Calculations on RuNi4W in Cmmm, no. 65 with r²SCAN yield a resistivity times mean free path along worst axis of 10.0 ×10⁻¹⁶ Ω m². With r²SCAN, we obtain for AlAgZr2 in Pmmm, no. 47 a unscreened plasma energy of free electrons of 5.09 eV, a least unscreened plasma energy over polarisations of 3.27 eV, a lowest plasmon of 14.63 eV, a plasmonic quality −ε1/ε2 at 633 nm of 0.19, a sunlight absorbed by an opaque piece of 40 % and a daylight through a 10 nm film of 28 %. Calculations on Rh4BaS8 in C2/m, no. 12 with r²SCAN yield a mean Bader charge (Ba) of 1.48 e, a mean Bader charge (Rh) of 0.61 e and a mean Bader charge (S) of -0.49 e. Calculations on La3Au9Ga2 in Immm with r²SCAN yield a states at the Fermi level per eV per atom of its element (La 5d) of 0.94, a states at the Fermi level per eV per atom of its element (La 4f) of 0.12, a states at the Fermi level per eV per atom of its element (Au 5d) of 0.076, a states at the Fermi level per eV per atom of its element (Ga 4s) of 0.051 and a states at the Fermi level per eV per atom of its element (Ga 4p) of 0.68.